Relaxed structures from a DFT study of interstitial B at the Si core of the basal 30° Shockley partial in SiC (P63mc)

They can include metastable forms and reference structures, such as a clean host or a free molecule. Learned potentials proposed many of the starting structures, and made any amorphous part.

The defect in the perfect supercell (BC448Si448, charge +2, net moment 1 μB), relaxed in r2SCAN:
897
Lattice="18.6574 -20.1532 -1.5388 18.6574 20.1532 1.5388 0 0 12.3107" pbc="T T T"
Si 18.756 -19.985 -1.367
Si 17.762 -17.597 0.035
C 17.769 -15.725 0.009
Si 15.988 -15.105 0.002
Si 21.331 -15.101 0.011
C 15.991 -13.225 0.001
C 21.324 -13.222 0.005
Si 14.213 -12.593 0
Si 19.547 -12.589 0.004
Si 24.878 -12.594 0.002
C 14.215 -10.701 0
C 19.546 -10.699 0.002
C 24.876 -10.702 0.001
Si 10.662 -10.079 0
Si 15.991 -10.075 0.001
Si 21.323 -10.074 0.002
Si 26.652 -10.078 0.001
C 10.662 -8.19 0
C 15.992 -8.189 0.001
C 21.322 -8.188 0.001
C 26.652 -8.19 0
Si 7.112 -7.561 0
Si 12.44 -7.558 0
Si 17.769 -7.556 0.001
Si 23.099 -7.557 0
Si 28.426 -7.561 -0.001
C 7.109 -5.664 0.001
C 12.439 -5.664 0.001
C 17.769 -5.663 0
C 23.099 -5.663 -0.001
C 28.428 -5.665 -0.002
Si 5.339 -5.045 0.002
Si 10.665 -5.04 0.001
Si 15.993 -5.039 0.001
Si 21.321 -5.038 0
Si 26.649 -5.041 -0.001
Si 31.97 -5.05 -0.003
C 5.336 -3.153 0.004
C 10.663 -3.151 0.002
C 15.992 -3.151 0.001
C 21.322 -3.15 0
C 26.651 -3.152 -0.002
C 31.975 -3.156 -0.001
Si 3.575 -2.524 0.017
Si 8.891 -2.52 0.003
Si 14.217 -2.52 0.001
Si 19.545 -2.519 0
Si 24.873 -2.52 -0.001
Si 30.193 -2.522 -0.002
C 3.553 -0.631 0.027
C 8.885 -0.626 0.004
C 14.216 -0.625 0.002
C 19.546 -0.624 0
C 24.877 -0.625 -0.001
C 30.213 -0.627 -0.002
Si 5.347 0.002 0.011
Si 10.666 -0.001 0.003
Si 15.993 -0.002 0.001
Si 21.322 -0.001 -0.001
C 15.107 -15.746 1.536
C 20.436 -15.733 1.546
C 13.328 -13.23 1.539
C 18.658 -13.222 1.543
C 23.989 -13.225 1.543
Si 16.88 -12.59 1.541
Si 22.214 -12.59 1.544
C 11.55 -10.703 1.539
C 16.88 -10.7 1.54
C 22.211 -10.699 1.541
Si 13.326 -10.076 1.539
Si 18.657 -10.074 1.541
Si 23.988 -10.076 1.54
C 7.997 -8.19 1.539
C 13.327 -8.189 1.539
C 18.657 -8.188 1.54
C 23.987 -8.189 1.539
C 29.316 -8.191 1.538
Si 9.776 -7.559 1.539
Si 15.104 -7.557 1.54
Si 20.434 -7.556 1.54
Si 25.763 -7.558 1.538
C 9.774 -5.664 1.54
C 15.104 -5.663 1.54
C 20.434 -5.663 1.539
C 25.763 -5.664 1.538
C 31.092 -5.667 1.537
Si 8.001 -5.042 1.54
Si 13.328 -5.039 1.54
Si 18.657 -5.038 1.539
Si 23.985 -5.039 1.538
Si 29.311 -5.043 1.537
C 7.999 -3.152 1.542
C 13.328 -3.151 1.54
C 18.657 -3.15 1.539
C 23.987 -3.151 1.538
C 29.315 -3.153 1.537
Si 6.231 -2.521 1.545
Si 11.554 -2.52 1.541
Si 16.881 -2.519 1.54
Si 22.209 -2.519 1.538
Si 27.535 -2.521 1.537
Si 32.84 -2.527 1.544
C 6.222 -0.625 1.548
C 11.55 -0.625 1.542
C 16.881 -0.625 1.54
C 22.211 -0.624 1.538
C 27.544 -0.626 1.536
C 32.905 -0.633 1.521
Si 8.005 0 1.544
Si 13.329 -0.002 1.541
Si 18.658 -0.001 1.539
Si 23.987 -0.001 1.538
Si 29.316 -0.001 1.535
C 7.997 1.888 1.544
C 13.327 1.887 1.54
C 18.658 1.888 1.538
C 23.988 1.888 1.537
C 29.32 1.886 1.536
C 34.666 1.87 1.527
Si 9.778 2.519 1.542
Si 15.105 2.518 1.539
Si 20.434 2.518 1.538
Si 25.763 2.519 1.537
Si 31.092 2.52 1.536
C 4.446 4.418 1.545
C 9.773 4.413 1.541
C 15.104 4.413 1.539
C 20.434 4.414 1.538
C 25.765 4.413 1.537
C 31.097 4.411 1.538
Si 7.999 5.039 1.542
Si 13.328 5.035 1.54
Si 18.658 5.035 1.538
Si 23.987 5.037 1.537
Si 29.316 5.038 1.538
C 7.996 6.926 1.541
C 13.327 6.926 1.539
C 18.657 6.927 1.537
C 23.988 6.927 1.538
C 29.32 6.925 1.538
Si 11.55 7.554 1.54
Si 16.88 7.554 1.538
Si 22.211 7.555 1.537
Si 27.541 7.556 1.538
C 11.548 9.45 1.539
C 16.88 9.453 1.536
C 22.211 9.454 1.537
C 27.543 9.451 1.538
Si 13.324 10.069 1.537
Si 18.657 10.07 1.535
Si 23.99 10.072 1.538
C 13.323 11.96 1.536
C 18.655 11.97 1.532
C 23.989 11.964 1.539
Si 15.096 12.582 1.536
Si 20.429 12.595 1.536
C 15.096 14.482 1.536
C 20.421 14.519 1.533
Si 18.641 15.104 1.509
C 18.646 17.136 1.519
Si 16.719 17.515 1.546
Si 18.667 -20.131 1.597
C 18.661 -18.253 1.555
Si 20.444 -17.618 1.556
Si 18.661 -15.101 1.55
C 0.932 -0.592 1.614
Si 2.713 0.023 1.582
Si 34.674 -0.011 1.565
C 2.676 1.901 1.553
Si 4.459 2.531 1.551
Si 17.767 -17.621 3.093
C 17.77 -15.735 3.085
Si 15.991 -15.111 3.079
Si 21.328 -15.108 3.086
C 15.992 -13.228 3.078
C 21.323 -13.224 3.082
Si 14.214 -12.594 3.078
Si 19.548 -12.589 3.082
Si 24.878 -12.594 3.081
C 14.215 -10.702 3.078
C 19.546 -10.699 3.08
C 24.876 -10.701 3.08
Si 10.662 -10.078 3.077
Si 15.991 -10.075 3.079
Si 21.323 -10.074 3.08
Si 26.652 -10.078 3.079
C 10.662 -8.19 3.078
C 15.992 -8.189 3.078
C 21.322 -8.188 3.079
C 26.652 -8.19 3.077
Si 7.11 -7.56 3.077
Si 12.44 -7.558 3.078
Si 17.769 -7.556 3.079
Si 23.098 -7.557 3.078
Si 28.426 -7.561 3.077
C 7.108 -5.664 3.078
C 12.439 -5.664 3.079
C 17.769 -5.663 3.078
C 23.099 -5.663 3.077
C 28.427 -5.665 3.076
Si 5.336 -5.042 3.079
Si 10.665 -5.04 3.079
Si 15.993 -5.039 3.078
Si 21.321 -5.038 3.078
Si 26.648 -5.04 3.076
Si 31.973 -5.048 3.077
C 5.336 -3.151 3.081
C 10.663 -3.151 3.08
C 15.992 -3.151 3.078
C 21.322 -3.15 3.077
C 26.651 -3.152 3.076
C 31.976 -3.155 3.08
Si 3.571 -2.517 3.092
Si 8.891 -2.52 3.081
Si 14.217 -2.52 3.079
Si 19.545 -2.519 3.078
Si 24.873 -2.52 3.076
Si 30.196 -2.522 3.077
C 3.572 -0.622 3.105
C 8.886 -0.625 3.083
C 14.215 -0.625 3.079
C 19.546 -0.624 3.078
C 24.877 -0.625 3.076
C 30.217 -0.627 3.069
C 35.558 -0.632 3.083
Si 5.351 0.004 3.094
Si 10.666 -0.001 3.081
Si 15.993 -0.001 3.079
Si 21.322 -0.001 3.077
Si 26.651 -0.001 3.075
Si 31.989 0 3.073
C 5.337 1.89 3.087
C 10.662 1.887 3.081
C 15.992 1.888 3.078
C 21.323 1.888 3.077
C 26.654 1.887 3.075
C 31.989 1.883 3.072
Si 7.117 2.523 3.084
Si 12.441 2.518 3.079
Si 17.77 2.518 3.077
Si 23.099 2.519 3.076
Si 28.428 2.519 3.075
Si 33.758 2.516 3.079
C 7.11 4.415 3.082
C 12.438 4.413 3.079
C 17.769 4.414 3.077
C 23.1 4.414 3.076
C 28.431 4.412 3.076
Si 5.337 5.044 3.084
Si 10.663 5.037 3.079
Si 15.993 5.035 3.077
Si 21.323 5.036 3.076
Si 26.652 5.037 3.076
Si 31.982 5.038 3.076
C 10.661 6.925 3.079
C 15.992 6.926 3.076
C 21.323 6.927 3.076
C 26.654 6.925 3.076
Si 8.885 7.557 3.079
Si 14.215 7.554 3.077
Si 19.546 7.555 3.076
Si 24.877 7.555 3.076
Si 30.206 7.557 3.077
C 8.883 9.451 3.078
C 14.216 9.452 3.076
C 19.546 9.455 3.074
C 24.877 9.452 3.076
Si 10.659 10.072 3.078
Si 15.992 10.071 3.076
Si 21.323 10.074 3.074
Si 26.655 10.073 3.077
C 15.993 11.969 3.075
C 21.32 11.973 3.072
Si 12.433 12.588 3.076
Si 17.769 12.594 3.069
Si 23.102 12.593 3.076
C 17.77 14.518 3.06
C 23.096 14.493 3.075
Si 15.973 15.08 3.084
Si 21.325 15.114 3.083
C 15.965 16.979 3.111
C 21.326 17.01 3.083
Si 19.577 17.663 3.126
Si 18.654 -20.148 4.628
C 18.658 -18.265 4.626
Si 20.437 -17.627 4.626
C 15.104 -15.74 4.617
C 20.435 -15.738 4.623
Si 18.66 -15.108 4.623
C 13.327 -13.228 4.616
C 18.658 -13.225 4.62
C 23.988 -13.227 4.62
Si 16.88 -12.593 4.618
Si 22.213 -12.592 4.621
C 11.55 -10.702 4.616
C 16.88 -10.702 4.617
C 22.211 -10.701 4.619
Si 13.326 -10.077 4.617
Si 18.657 -10.074 4.618
Si 23.988 -10.076 4.618
C 7.996 -8.19 4.616
C 13.327 -8.19 4.617
C 18.657 -8.188 4.618
C 23.987 -8.189 4.617
C 29.316 -8.191 4.615
Si 9.775 -7.559 4.616
Si 15.104 -7.557 4.617
Si 20.434 -7.556 4.617
Si 25.762 -7.558 4.616
C 9.774 -5.664 4.617
C 15.104 -5.663 4.617
C 20.434 -5.663 4.617
C 25.763 -5.664 4.615
C 31.092 -5.667 4.614
Si 8.001 -5.042 4.617
Si 13.329 -5.039 4.617
Si 18.657 -5.038 4.617
Si 23.985 -5.039 4.616
Si 29.311 -5.043 4.614
C 8 -3.152 4.619
C 13.328 -3.151 4.618
C 18.657 -3.15 4.617
C 23.987 -3.151 4.615
C 29.315 -3.153 4.615
Si 6.23 -2.52 4.621
Si 11.554 -2.52 4.619
Si 16.881 -2.519 4.617
Si 22.209 -2.519 4.616
Si 27.536 -2.521 4.614
Si 32.865 -2.523 4.617
C 0.899 -0.623 4.644
C 6.226 -0.625 4.629
C 11.55 -0.625 4.62
C 16.881 -0.625 4.617
C 22.212 -0.624 4.616
C 27.544 -0.626 4.612
C 32.876 -0.628 4.611
Si 2.678 0.007 4.638
Si 8.005 0 4.624
Si 13.329 -0.002 4.619
Si 18.658 -0.001 4.617
Si 23.987 -0.001 4.615
Si 29.318 -0.001 4.611
Si 34.644 0.002 4.621
C 2.669 1.891 4.628
C 7.998 1.888 4.622
C 13.327 1.887 4.618
C 18.658 1.888 4.616
C 23.989 1.888 4.615
C 29.321 1.886 4.612
C 34.652 1.886 4.616
Si 4.451 2.525 4.626
Si 9.778 2.519 4.62
Si 15.105 2.518 4.617
Si 20.434 2.518 4.615
Si 25.763 2.519 4.614
Si 31.093 2.519 4.614
C 4.444 4.415 4.622
C 9.774 4.413 4.619
C 15.104 4.413 4.616
C 20.435 4.414 4.615
C 25.765 4.413 4.615
C 31.097 4.411 4.615
Si 8 5.039 4.62
Si 13.328 5.035 4.617
Si 18.658 5.035 4.615
Si 23.987 5.037 4.615
Si 29.317 5.038 4.615
C 7.996 6.926 4.619
C 13.327 6.925 4.616
C 18.658 6.927 4.614
C 23.988 6.927 4.615
C 29.319 6.925 4.616
Si 11.55 7.554 4.617
Si 16.881 7.554 4.615
Si 22.211 7.556 4.614
Si 27.541 7.556 4.615
C 11.549 9.45 4.616
C 16.881 9.453 4.614
C 22.211 9.455 4.612
C 27.543 9.451 4.616
Si 13.324 10.069 4.616
Si 18.656 10.073 4.612
Si 23.989 10.073 4.614
C 13.324 11.961 4.614
C 18.656 11.972 4.608
C 23.988 11.965 4.614
Si 15.098 12.583 4.617
Si 20.435 12.593 4.614
C 15.097 14.481 4.619
C 20.434 14.494 4.614
Si 18.663 15.112 4.614
C 18.66 17.009 4.616
Si 16.884 17.628 4.635
Si 31.975 -0.001 6.149
Si 17.766 12.589 6.149
C 17.767 14.491 6.144
Si 17.763 -17.627 6.155
C 17.769 -15.74 6.161
Si 15.99 -15.111 6.156
Si 21.326 -15.111 6.16
C 15.992 -13.228 6.157
C 21.323 -13.227 6.16
Si 14.214 -12.594 6.155
Si 19.547 -12.591 6.158
Si 24.878 -12.595 6.158
C 14.215 -10.702 6.156
C 19.546 -10.7 6.157
C 24.876 -10.702 6.157
Si 10.662 -10.078 6.155
Si 15.992 -10.076 6.156
Si 21.323 -10.074 6.157
Si 26.652 -10.079 6.156
C 10.662 -8.19 6.155
C 15.992 -8.189 6.156
C 21.322 -8.188 6.156
C 26.651 -8.19 6.155
Si 7.111 -7.561 6.154
Si 12.439 -7.558 6.156
Si 17.769 -7.556 6.156
Si 23.098 -7.557 6.156
Si 28.426 -7.561 6.154
C 7.109 -5.664 6.156
C 12.439 -5.664 6.156
C 17.769 -5.663 6.156
C 23.099 -5.663 6.155
C 28.427 -5.665 6.152
Si 5.337 -5.043 6.154
Si 10.665 -5.04 6.156
Si 15.993 -5.039 6.156
Si 21.321 -5.038 6.155
Si 26.648 -5.04 6.153
Si 31.977 -5.046 6.151
C 5.335 -3.152 6.157
C 10.663 -3.151 6.157
C 15.992 -3.151 6.156
C 21.322 -3.15 6.155
C 26.651 -3.151 6.153
C 31.982 -3.154 6.152
Si 3.567 -2.52 6.156
Si 8.891 -2.52 6.158
Si 14.217 -2.52 6.157
Si 19.545 -2.519 6.155
Si 24.872 -2.519 6.154
Si 30.2 -2.522 6.152
C 3.557 -0.625 6.174
C 8.884 -0.626 6.163
C 14.216 -0.625 6.157
C 19.546 -0.624 6.155
C 24.878 -0.625 6.153
C 30.206 -0.627 6.15
C 35.539 -0.628 6.151
Si 5.338 0.002 6.166
Si 10.665 -0.001 6.16
Si 15.993 -0.002 6.156
Si 21.323 -0.001 6.154
Si 26.652 -0.001 6.152
C 5.332 1.887 6.163
C 10.662 1.887 6.159
C 15.993 1.888 6.156
C 21.323 1.888 6.154
C 26.654 1.887 6.153
C 31.984 1.885 6.152
Si 7.113 2.521 6.161
Si 12.441 2.518 6.157
Si 17.77 2.518 6.155
Si 23.099 2.518 6.154
Si 28.428 2.519 6.152
Si 33.755 2.524 6.153
C 7.108 4.413 6.159
C 12.438 4.413 6.156
C 17.769 4.414 6.154
C 23.1 4.414 6.154
C 28.431 4.412 6.154
Si 5.335 5.041 6.16
Si 10.663 5.036 6.157
Si 15.993 5.035 6.155
Si 21.323 5.036 6.154
Si 26.652 5.037 6.154
Si 31.981 5.04 6.154
C 10.661 6.925 6.157
C 15.992 6.925 6.154
C 21.323 6.927 6.153
C 26.654 6.925 6.154
Si 8.885 7.556 6.157
Si 14.215 7.553 6.155
Si 19.546 7.555 6.152
Si 24.877 7.556 6.154
Si 30.206 7.557 6.155
C 14.215 9.45 6.154
C 8.883 9.451 6.156
C 19.546 9.454 6.15
C 24.877 9.452 6.153
Si 10.659 10.072 6.155
Si 15.991 10.069 6.154
Si 21.323 10.072 6.152
Si 26.655 10.074 6.154
C 15.991 11.962 6.152
C 21.323 11.965 6.151
Si 12.433 12.589 6.154
Si 23.102 12.592 6.154
C 23.1 14.49 6.155
Si 15.987 15.105 6.154
Si 21.328 15.11 6.155
C 15.99 16.998 6.157
C 21.326 17.004 6.157
Si 19.554 17.635 6.162
C 18.656 -18.27 7.703
Si 20.435 -17.631 7.698
C 15.104 -15.741 7.696
C 20.434 -15.743 7.702
Si 18.659 -15.107 7.696
C 13.327 -13.228 7.694
C 18.658 -13.226 7.697
C 23.987 -13.229 7.698
Si 16.88 -12.592 7.695
Si 22.213 -12.592 7.696
C 11.55 -10.702 7.694
C 16.88 -10.702 7.695
C 22.211 -10.701 7.696
Si 13.327 -10.077 7.694
Si 18.657 -10.074 7.696
Si 23.988 -10.076 7.696
C 7.997 -8.19 7.693
C 13.327 -8.19 7.695
C 18.657 -8.188 7.695
C 23.987 -8.189 7.694
C 29.316 -8.191 7.692
Si 9.775 -7.559 7.694
Si 15.104 -7.557 7.695
Si 20.434 -7.556 7.695
Si 25.762 -7.558 7.694
C 9.774 -5.664 7.695
C 15.104 -5.663 7.695
C 20.434 -5.663 7.694
C 25.763 -5.664 7.693
C 31.09 -5.667 7.688
Si 8.001 -5.042 7.694
Si 13.328 -5.04 7.695
Si 18.657 -5.038 7.694
Si 23.985 -5.039 7.693
Si 29.311 -5.043 7.69
C 8 -3.152 7.696
C 13.328 -3.151 7.696
C 18.657 -3.15 7.694
C 23.987 -3.15 7.693
C 29.313 -3.153 7.689
Si 6.23 -2.521 7.694
Si 11.553 -2.52 7.696
Si 16.881 -2.519 7.695
Si 22.209 -2.519 7.694
Si 27.535 -2.521 7.691
Si 32.865 -2.524 7.689
C 0.887 -0.632 7.707
C 6.212 -0.627 7.708
C 11.551 -0.626 7.698
C 16.881 -0.625 7.695
C 22.212 -0.624 7.693
C 27.542 -0.626 7.692
C 32.867 -0.629 7.686
Si 2.665 0.003 7.705
Si 7.999 0 7.702
Si 13.329 -0.002 7.696
Si 18.658 -0.001 7.694
Si 23.987 -0.001 7.692
Si 29.314 -0.001 7.69
Si 34.632 0.001 7.673
C 2.664 1.886 7.705
C 7.995 1.886 7.7
C 13.327 1.887 7.696
C 18.658 1.888 7.694
C 23.989 1.888 7.692
C 29.319 1.886 7.692
C 34.648 1.886 7.692
Si 4.446 2.522 7.7
Si 9.776 2.518 7.698
Si 15.105 2.518 7.695
Si 20.435 2.518 7.693
Si 25.764 2.519 7.692
Si 31.091 2.52 7.691
C 4.442 4.412 7.699
C 9.773 4.412 7.697
C 15.104 4.413 7.694
C 20.435 4.414 7.693
C 25.766 4.413 7.693
C 31.096 4.412 7.693
Si 7.998 5.038 7.697
Si 13.328 5.035 7.695
Si 18.658 5.035 7.693
Si 23.988 5.036 7.692
Si 29.316 5.038 7.693
C 7.996 6.925 7.697
C 13.326 6.924 7.694
C 18.658 6.926 7.692
C 23.988 6.926 7.692
C 29.319 6.925 7.693
Si 11.55 7.554 7.695
Si 16.881 7.552 7.692
Si 22.212 7.555 7.692
Si 27.541 7.556 7.693
C 11.549 9.45 7.694
C 16.881 9.449 7.691
C 22.211 9.452 7.691
C 27.542 9.451 7.693
Si 13.324 10.07 7.693
Si 18.657 10.069 7.689
Si 23.99 10.072 7.692
C 13.324 11.961 7.691
C 18.657 11.962 7.687
C 23.989 11.964 7.692
Si 15.098 12.587 7.69
Si 20.435 12.588 7.69
C 15.1 14.486 7.689
C 20.434 14.488 7.69
Si 18.658 15.104 7.683
C 18.655 16.998 7.683
Si 16.877 17.629 7.695
Si 17.76 -17.615 9.223
C 17.769 -15.736 9.237
Si 15.988 -15.109 9.234
Si 21.327 -15.105 9.235
C 15.992 -13.227 9.235
C 21.323 -13.224 9.235
Si 14.213 -12.594 9.233
Si 19.547 -12.59 9.235
Si 24.878 -12.595 9.235
C 14.215 -10.702 9.233
C 19.546 -10.7 9.235
C 24.876 -10.702 9.234
Si 10.662 -10.078 9.233
Si 15.992 -10.075 9.234
Si 21.323 -10.074 9.235
Si 26.652 -10.078 9.233
C 10.662 -8.19 9.233
C 15.992 -8.189 9.234
C 21.322 -8.188 9.234
C 26.651 -8.19 9.232
Si 7.112 -7.562 9.232
Si 12.44 -7.558 9.233
Si 17.769 -7.556 9.234
Si 23.098 -7.557 9.233
Si 28.426 -7.561 9.231
C 7.11 -5.665 9.233
C 12.439 -5.664 9.234
C 17.769 -5.663 9.233
C 23.099 -5.663 9.232
C 28.428 -5.665 9.23
Si 5.34 -5.047 9.23
Si 10.665 -5.04 9.234
Si 15.993 -5.039 9.234
Si 21.321 -5.038 9.233
Si 26.648 -5.04 9.231
Si 31.97 -5.049 9.225
C 5.34 -3.154 9.233
C 10.663 -3.152 9.235
C 15.992 -3.151 9.234
C 21.322 -3.15 9.232
C 26.651 -3.151 9.231
C 31.971 -3.157 9.222
Si 3.58 -2.526 9.216
Si 8.89 -2.521 9.236
Si 14.217 -2.52 9.234
Si 19.545 -2.519 9.233
Si 24.873 -2.519 9.232
Si 30.192 -2.522 9.226
C 8.884 -0.626 9.238
C 14.216 -0.625 9.235
C 19.546 -0.624 9.233
C 24.877 -0.625 9.232
C 30.206 -0.627 9.23
C 35.524 -0.631 9.21
Si 5.331 0.001 9.247
Si 10.665 -0.002 9.236
Si 15.994 -0.002 9.234
Si 21.323 -0.001 9.232
Si 26.651 -0.001 9.231
Si 31.974 0 9.222
Si 37.279 0.011 9.204
C 5.326 1.884 9.241
C 10.662 1.887 9.236
C 15.993 1.888 9.233
C 21.323 1.888 9.232
C 26.654 1.887 9.231
C 31.985 1.885 9.231
Si 7.111 2.519 9.238
Si 12.441 2.518 9.235
Si 17.77 2.518 9.233
Si 23.099 2.518 9.232
Si 28.428 2.519 9.231
Si 33.753 2.524 9.226
C 7.106 4.412 9.237
C 12.438 4.412 9.234
C 17.77 4.414 9.232
C 23.1 4.414 9.231
C 28.431 4.412 9.232
Si 5.333 5.038 9.237
Si 10.663 5.036 9.235
Si 15.993 5.035 9.232
Si 21.323 5.036 9.232
Si 26.652 5.037 9.232
Si 31.981 5.04 9.233
C 10.661 6.924 9.234
C 15.992 6.925 9.232
C 21.323 6.927 9.231
C 26.654 6.925 9.232
Si 8.885 7.556 9.235
Si 14.214 7.552 9.232
Si 19.546 7.553 9.231
Si 24.877 7.555 9.231
Si 30.206 7.557 9.232
C 14.214 9.449 9.231
C 8.883 9.45 9.234
C 19.546 9.452 9.23
C 24.877 9.451 9.231
Si 10.659 10.072 9.232
Si 15.99 10.066 9.229
Si 21.324 10.069 9.229
Si 26.655 10.073 9.232
C 15.989 11.957 9.227
C 21.323 11.962 9.228
Si 12.432 12.589 9.229
Si 17.764 12.58 9.222
Si 23.103 12.589 9.23
C 17.762 14.478 9.216
C 23.102 14.488 9.232
Si 15.985 15.104 9.225
Si 21.33 15.104 9.225
C 15.992 16.997 9.236
C 21.328 16.999 9.23
Si 19.556 17.625 9.202
C 3.527 -0.632 9.261
Si 34.631 0.009 10.723
Si 18.657 15.076 10.741
C 18.661 16.968 10.726
C 18.665 -18.196 10.788
Si 20.467 -17.597 10.788
C 15.107 -15.744 10.774
C 20.44 -15.725 10.779
Si 18.659 -15.103 10.777
C 13.328 -13.229 10.772
C 18.658 -13.224 10.775
C 23.988 -13.227 10.774
Si 16.879 -12.59 10.773
Si 22.214 -12.591 10.775
C 11.55 -10.703 10.771
C 16.88 -10.701 10.773
C 22.211 -10.7 10.774
Si 13.326 -10.076 10.772
Si 18.657 -10.074 10.773
Si 23.988 -10.076 10.773
C 7.997 -8.19 10.772
C 13.327 -8.189 10.772
C 18.657 -8.188 10.773
C 23.987 -8.189 10.772
C 29.316 -8.191 10.77
Si 9.776 -7.559 10.772
Si 15.104 -7.557 10.772
Si 20.434 -7.556 10.773
Si 25.763 -7.558 10.771
C 9.774 -5.664 10.773
C 15.104 -5.663 10.773
C 20.434 -5.663 10.772
C 25.764 -5.664 10.771
C 31.091 -5.667 10.767
Si 8.001 -5.042 10.773
Si 13.328 -5.039 10.773
Si 18.657 -5.038 10.772
Si 23.985 -5.039 10.771
Si 29.311 -5.043 10.769
C 7.998 -3.152 10.775
C 13.328 -3.151 10.773
C 18.658 -3.15 10.772
C 23.987 -3.151 10.771
C 29.315 -3.153 10.769
Si 6.229 -2.521 10.775
Si 11.553 -2.52 10.774
Si 16.881 -2.519 10.773
Si 22.209 -2.519 10.771
Si 27.535 -2.521 10.77
Si 32.832 -2.529 10.758
C 0.792 -0.684 10.814
C 6.217 -0.627 10.78
C 11.55 -0.626 10.775
C 16.881 -0.625 10.773
C 22.212 -0.624 10.771
C 27.543 -0.626 10.771
C 32.874 -0.633 10.767
Si 2.679 -0.01 10.816
Si 8.002 -0.001 10.777
Si 13.329 -0.002 10.774
Si 18.658 -0.001 10.772
Si 23.987 -0.001 10.771
Si 29.315 -0.001 10.769
C 2.648 1.871 10.786
C 7.996 1.886 10.776
C 13.327 1.887 10.773
C 18.658 1.888 10.771
C 23.989 1.888 10.771
C 29.32 1.886 10.77
C 34.653 1.882 10.773
Si 4.448 2.516 10.779
Si 9.777 2.519 10.775
Si 15.105 2.518 10.772
Si 20.434 2.518 10.771
Si 25.763 2.519 10.77
Si 31.091 2.52 10.769
C 4.438 4.408 10.777
C 9.773 4.412 10.774
C 15.104 4.413 10.772
C 20.435 4.414 10.771
C 25.765 4.413 10.77
C 31.097 4.412 10.772
Si 7.999 5.038 10.775
Si 13.328 5.035 10.772
Si 18.658 5.035 10.771
Si 23.987 5.036 10.77
Si 29.316 5.038 10.771
C 7.996 6.925 10.774
C 13.326 6.925 10.772
C 18.658 6.926 10.77
C 23.988 6.926 10.77
C 29.319 6.925 10.771
Si 11.549 7.554 10.772
Si 16.88 7.552 10.77
Si 22.211 7.555 10.77
Si 27.541 7.556 10.771
C 11.548 9.449 10.771
C 16.88 9.45 10.769
C 22.211 9.454 10.77
C 27.542 9.451 10.771
Si 13.323 10.068 10.77
Si 18.656 10.068 10.768
Si 23.99 10.071 10.77
C 13.322 11.959 10.768
C 18.656 11.965 10.766
C 23.989 11.962 10.77
Si 15.095 12.58 10.762
Si 20.437 12.582 10.765
C 15.092 14.477 10.757
C 20.437 14.483 10.766
Si 16.88 17.625 10.774
C 35.619 -0.684 12.245
Si 19.634 17.515 12.179
Si 26.651 -0.001 12.309
Si 31.982 0.001 12.304
C 5.33 1.887 12.319
C 10.662 1.887 12.313
C 15.993 1.888 12.311
C 21.323 1.888 12.31
C 26.654 1.887 12.309
C 31.988 1.884 12.309
Si 7.115 2.521 12.315
Si 12.441 2.518 12.312
Si 17.77 2.518 12.31
Si 23.099 2.519 12.309
Si 28.427 2.519 12.309
Si 33.756 2.521 12.309
C 7.107 4.413 12.314
C 12.438 4.413 12.312
C 17.769 4.414 12.31
C 23.1 4.414 12.309
C 28.431 4.412 12.309
Si 5.335 5.041 12.315
Si 10.663 5.036 12.312
Si 15.992 5.035 12.31
Si 21.323 5.036 12.309
Si 26.652 5.037 12.309
Si 31.981 5.039 12.31
C 10.661 6.925 12.312
C 15.992 6.926 12.31
C 21.323 6.927 12.309
C 26.654 6.925 12.31
Si 8.885 7.556 12.312
Si 14.215 7.553 12.31
Si 19.546 7.554 12.309
Si 24.877 7.555 12.309
Si 30.206 7.557 12.31
C 8.883 9.45 12.311
C 14.214 9.45 12.309
C 19.546 9.454 12.308
C 24.877 9.452 12.309
Si 10.659 10.072 12.31
Si 15.99 10.068 12.307
Si 21.323 10.072 12.31
Si 26.655 10.073 12.31
C 15.989 11.964 12.306
C 21.322 11.97 12.31
Si 12.432 12.588 12.307
Si 17.765 12.583 12.303
Si 23.107 12.585 12.309
C 17.759 14.498 12.293
C 23.108 14.483 12.311
Si 15.963 15.076 12.293
Si 21.341 15.082 12.301
C 15.948 16.968 12.29
C 21.367 16.98 12.308
B 18.254 18.632 13.154
